First-principles data

Cl atom elimination from SiF2ClBr upon gas-phase electron capture to leave the SiF2Br⁻ anion by CCSD(T)//ωB97X-D3(BJ) (remark: not checked against measurements) -> thermochemical threshold energy at 0 K 2.12 eV